BaCuSeF (#129)
functional: HSE
calculated smallest direct gap: 2.535 eV
experimental value: band gap 3.0 eV (298 K, bulk sample, undoped)